Ba-Al compound Ba₂Al [C2/m, monoclinic], (010)-oriented surface, film thickness 6.8 Å by DFT-r2SCAN => work function 2.2 eV
ordered Ta₀.₂₅Nb₀.₇₅Ru₃ [Im-3m, cubic] by GAM => formation energy -0.1 eV per atom
Y4Os2Ni2SiGe7 [Cm] by PET-OMat-S (machine-learned potential) => shear modulus (Hill average) 26.50 GPa, Young's modulus (Hill average) 72.90 GPa, highest zone-centre vibration of the computed cell 354.3 cm⁻¹, energy of mixing from Y2OsNiGe4 and Y2OsNiSi4 in the Amm2 structure -8.855 meV/atom, Poisson's ratio (Hill average) 0.376, longitudinal speed of sound in a polycrystal 4.160 km/s
Mg-Cu compound MgCu₅ [P6/mmm, hexagonal], neutral copper monovacancy (8-fold site), 36-atom supercell by DFT (LDA) => density of states within about 0.4 eV of the Fermi level 0.339 states/eV per atom
Au-Sn compound Au₈Sn [I4/mmm, tetragonal], (100)-oriented surface, film thickness 8.8 Å by DFT-HSE06 (remark: doubtful: it includes the strain energy of another functional's geometry) => surface energy 0.9 J/m²
Pt-Ag compound PtAg [P-3m1, trigonal], (10-10)-oriented surface, film thickness 9.6 Å by DFT-r2SCAN (remark: doubtful: the cells may differ in a second way, such as a distortion that only some of them made, so their differences needn't come from the stated change) => surface energy 1.2 J/m²
BaPdZnAl [R3m], (11-20) surface, 8.7 Å film by DFT-r2SCAN => work function 2.6 eV
RbAlS2 [Ama2] by DFT-HSE06 => volume 32 Å³ per atom
Rh-Pd compound RhPd [P-3m1, trigonal], (10-11)-oriented surface, film thickness 9.1 Å by TM (remark: doubtful: it includes the strain energy of another functional's geometry) => surface energy 2.5 J/m²
Zr-Co-Ga compound Zr₃Co₂Ga₄ [P-6, hexagonal] by r²SCAN+rVV10 => density of states within about 0.4 eV of the Fermi level 0.509 states/eV per atom
Sc-Mn-Al compound Sc₂Mn₃Al [R-3m, rhombohedral] by mBEEF (remark: doubtful: it includes the strain energy of another functional's geometry) => formation energy 0.0 eV per atom
B2 NiMn [Pm-3m, cubic], germanium dopant on a manganese site, 1 out of 16 by DFT-r2SCAN => density of states within about 0.4 eV of the Fermi level 0.519 states/eV per atom, spin polarisation near the Fermi level -41.77 %, net spin moment of the cell 72.17 μB, largest spin moment on one atom 3.879 μB
LiIO3 [P63], (10-10) surface, 18.7 Å film by SCAN => ionization potential 6.8 eV
Ag₂GeS₂Se [Cmc2₁, orthorhombic] by DFT-HSE06 => calculated band gap 1.5 eV
LaScPd6 [P4/mmm], neutral Sc-on-Pd antisite (next to 8 Pd and 4 Sc), 32-atom cell, from the pure elements by DFT-HSE06 (remark: doubtful: it includes the strain energy of another functional's geometry) => formation energy -0.7 eV
CuGe₂P₃ [Cc, monoclinic], bismuth dopant on a germanium site (site 1 of 2), 1 out of 12 by DFT-PBEsol => calculated gap between filled and empty levels 0.000 eV